{"formula": "CoRu2Si6", "sg": "Immm", "case": "constrained to the CoNi2Si6 lattice", "xc": "PBEsol", "mean NN distance [Å]": 2.251, "average Ru-site bond length (8 nearest neighbors) [Å]": 2.365}